DFT results

| Compound | Symmetry | Case | Method | Remark | Result | measured |
|---|---|---|---|---|---|---|
| MoReSe4 | P21/m | - | SCAN | - | average DOS within approximately ±0.4 eV of the Fermi level 0.296 states/eV per atom | - |
| In2B4PSb5 | P3m1 | +1.5% biaxial strain in the (0001) plane | HSEsol | - | average DOS within approximately ±0.4 eV of the Fermi level 0.271 states/eV per atom | - |
| Zr5BSn3 | P63/mcm | +1% [1-100] uniaxial strain, lateral dimensions fixed | r2SCAN | - | average DOS within approximately ±0.4 eV of the Fermi level 0.554 states/eV per atom; elastic strain energy 1.383 meV atom⁻¹; longitudinal stress in uniaxial tension (+) or compression (−) 2.256 GPa | - |
| Mn2Al5Ga | Pbam | - | r2SCAN | not the ground state | average DOS within approximately ±0.4 eV of the Fermi level 0.378 states/eV per atom; largest on-site spin moment 3.418 μB | - |
| NbCo3Ge2 | P63/mmc | - | LDA | - | average DOS within approximately ±0.4 eV of the Fermi level 0.741 states/eV per atom; largest on-site spin moment 0.000 μB | - |
| NbWC2 | Pmm2 | uniaxially strained by +2% along [100] | PBEsol | - | average DOS within approximately ±0.4 eV of the Fermi level 0.530 states/eV per atom; elastic strain energy 9.570 meV atom⁻¹; longitudinal stress in uniaxial tension (+) or compression (−) 14.74 GPa | - |
| Ni2Si3 | P-4c2 | - | PBEsol | - | average DOS within approximately ±0.4 eV of the Fermi level 0.388 states/eV per atom | - |
| Fe3Ir8 | C2/m | strained +1.12% in shear between [001] and [010] | r2SCAN | - | average DOS within approximately ±0.4 eV of the Fermi level 0.767 states/eV per atom; spin polarisation of the electronic states near the Fermi level 0.36 %; largest on-site spin moment 3.197 μB | - |
| Ag8CuIn3 | P3m1 | - | r2SCAN+SOC | - | average DOS within approximately ±0.4 eV of the Fermi level 0.286 states/eV per atom | - |
| Sc6Ru3Pd2 | Immm | - | HSE06 | - | average DOS within approximately ±0.4 eV of the Fermi level 0.406 states/eV per atom | - |
| ZrTiPd2Si2 | I-4 | - | PBEsol | - | average DOS within approximately ±0.4 eV of the Fermi level 0.817 states/eV per atom; energy relative to the P-4m2 ordering with 100% unlike pairs 462.0 meV atom⁻¹ | - |
| Ca6SiGe5 | C2 | - | PBEsol | - | average DOS within approximately ±0.4 eV of the Fermi level 0.439 states/eV per atom | - |
| Zr2WTiTe8 | C2/m | (100) biaxial strain, ε = -1.5% | r2SCAN+rVV10 | - | average DOS within approximately ±0.4 eV of the Fermi level 0.511 states/eV per atom; elastic strain energy 4.108 meV atom⁻¹; mean biaxial stress (tension positive) -1.551 GPa | - |
| Zr2TiCo3Cu6 | Cmmm | - | r2SCAN | - | average DOS within approximately ±0.4 eV of the Fermi level 0.374 states/eV per atom; total-energy difference E − E(ordered Fmmm) 1.112 meV atom⁻¹ | - |
| SnNbPt2Se8 | P2/m | - | rVV10 | - | average DOS within approximately ±0.4 eV of the Fermi level 0.361 states/eV per atom; arithmetic mean of the Voigt and Reuss shear moduli 19.03 GPa; E_Hill 49.23 GPa; VRH Poisson's ratio 0.294 | - |
| MoWPt4Si6 | Pm | - | rSCAN | - | average DOS within approximately ±0.4 eV of the Fermi level 0.203 states/eV per atom | - |
| Ir7Ge3Si | P-6m2 | at the lattice parameters of Pt7Ge3Si | OFR2 | - | average DOS within approximately ±0.4 eV of the Fermi level 0.751 states/eV per atom | - |
| FeNi12Ag3 | P4/mmm | - | HSE06 | doubtful: the cells may be in different spin or electronic states, so their differences needn't come from the stated change | average DOS within approximately ±0.4 eV of the Fermi level 0.401 states/eV per atom; spin polarisation of the electronic states near the Fermi level -47.15 %; largest on-site spin moment 3.445 μB | - |
| Ta3TiMn8In4 | Pm-3m | - | rMS-RPBEl | doubtful | average DOS within approximately ±0.4 eV of the Fermi level 0.716 states/eV per atom; spin polarisation of the electronic states near the Fermi level -4.03 %; largest on-site spin moment 2.776 μB | - |
| Fe3Zn | R-3m | ferromagnetically ordered | WC | - | average DOS within approximately ±0.4 eV of the Fermi level 0.957 states/eV per atom; spin polarisation of the electronic states near the Fermi level -53.12 %; largest on-site spin moment 2.599 μB | - |
| TiAg6Al5 | Cmmm | under biaxial strain of +1.5% in the (001) plane, other dimensions fixed | SOGGA | - | average DOS within approximately ±0.4 eV of the Fermi level 0.467 states/eV per atom | - |
| Ni2B | Immm | at 4 GPa | r2SCAN | - | average DOS within approximately ±0.4 eV of the Fermi level 0.398 states/eV per atom | - |
| Hf3Ta2WN6 | P3m1 | uniaxially strained by +1.5% along [11-20] | PBEsol | - | average DOS within approximately ±0.4 eV of the Fermi level 0.332 states/eV per atom; elastic strain energy 3.418 meV atom⁻¹; longitudinal stress in uniaxial tension (+) or compression (−) 6.962 GPa | - |
| ZrNbMo2Cr4C4 | I4mm | - | PBEsol | - | average DOS within approximately ±0.4 eV of the Fermi level 0.625 states/eV per atom | - |
| BaSrCo4P8 | P4/mmm | +3% biaxial strain in the (001) plane | HSE06 | - | average DOS within approximately ±0.4 eV of the Fermi level 0.243 states/eV per atom | - |
| Sc2BiSb | P-6m2 | - | PBEsol | - | average DOS within approximately ±0.4 eV of the Fermi level 0.288 states/eV per atom; energy relative to the P3m1 ordering with 25% unlike pairs 0.308 meV atom⁻¹ | - |
| ζ-Mn2N | Pbcn | - | PBEsol | - | average DOS within approximately ±0.4 eV of the Fermi level 0.931 states/eV per atom; spin polarisation of the electronic states near the Fermi level 9.34 %; largest on-site spin moment 1.664 μB | ordered moment = 1.4 μB (ξ-Fe2N type, for Mn, 230 K, neutron diffraction) |
| Au5NiAs | P4/mmm | - | HSE06 | - | average DOS within approximately ±0.4 eV of the Fermi level 0.404 states/eV per atom | - |
| TaRuP | Pnma | - | PBEsol | - | average DOS within approximately ±0.4 eV of the Fermi level 0.349 states/eV per atom | - |
| TaCr3S8 | R-3m | moments aligned in the same direction | r2SCAN | - | average DOS within approximately ±0.4 eV of the Fermi level 0.404 states/eV per atom; spin polarisation of the electronic states near the Fermi level 71.63 %; largest on-site spin moment 2.587 μB | - |
| LaIr2In9 | P6/mmm | - | HSE06 | - | average DOS within approximately ±0.4 eV of the Fermi level 0.299 states/eV per atom | - |
| MnBPb | P21/m | spin spiral with a rotation angle of 90° | r2SCAN | - | average DOS within approximately ±0.4 eV of the Fermi level 0.583 states/eV per atom; largest on-site spin moment 3.522 μB | - |